DFT results

Within r2SCAN meta-GGA, YRh<sub>3</sub>B<sub>2</sub> in P6/mmm is found to have a volume of 13.1 Å³ per atom. Ti2W4Tc in I4/mmm was studied in phonons alone in PBEsol, at 300 K, where its 300 K mean free path of conduction electrons equals 12.2 nm. Within DFT (PBE), Mg<sub>3</sub>Hg<sub>2</sub> in P4/mbm is found to have an enthalpy of formation of -0.20 eV/atom. Within r2SCAN meta-GGA, Sr2HgWO6 in Fm-3m is found to have an effective mass of electrons of 2.93 m_e. Within r2SCAN+rVV10, Ca<sub>4</sub>In<sub>2</sub>N in Cmmm is found to have a density of 3.90 g cm⁻³, an energy above the convex hull of competing phases of -35 meV/atom, a cohesive energy E<sub>c</sub> of 3.52 eV/atom and a total density of states (TDOS) at E<sub>F</sub> of 0.30 per eV per atom. Experimentally, Ca4In2N (tetragonal) has a density of 3.82 g/cm³ (X-ray density from lattice parameters). Within DFT (PBEsol), KPt<sub>2</sub>Te<sub>2</sub> in P6<sub>3</sub>/mmc is found to have an electron-phonon resistivity at 300 K of 29.0 uOhm cm. Within r2SCAN+rVV10, NaCu2S2 in P-3m1 is found to have a solar absorptance α<sub>s</sub> (flat surface) of 59 %, a localised surface plasmon Q factor (−ε<sub>1</sub>/ε<sub>2</sub>) for 1064 nm light of 2.22, a reflectivity at 1064 nm of 68 %, a visible light transmittance of a film 10 nm thick of 85 %, a polarization contrast in reflectance at 1064 nm of 41 points and a ratio of the second-largest to the largest principal plasma energy of 1. Within r2SCAN meta-GGA, rutile (TiO<sub>2</sub>) is found to have a theoretical energy band gap of 2.22 eV. Experiment gives it a band gap of 3.0 eV (rutile, direct).